r2SCAN+rVV10 run on Zr3VS8 [R-3m, rhombohedral] finished: shear modulus = 18.8 GPa, Young's modulus = 48.1 GPa, Poisson ratio = 0.28, density = 3.62 g/cm³, hydrostatic bulk modulus = 28.5 GPa, universal anisotropy index = 13
r2SCAN+U run on Li2CuCo2O6 [C2/m, monoclinic] finished: electron mass (along a) = 5.0 m_e, electron mass (along b) = 38 m_e, electron mass (normal to the ab plane) = 48 m_e
r2SCAN+U run on Ag2CuCdCl6 [P1, triclinic] finished: electrons per atom (filled shells, Cl 3p) = 5.6, band centre from the valence band top (filled shells, Cl 3p) = -2.63 eV
r2SCAN+rVV10 run on BaBe2SnCl8 [R-3] finished: electron mass (in the ab plane) = 2.1 m_e, electron mass (along c) = 1.4 m_e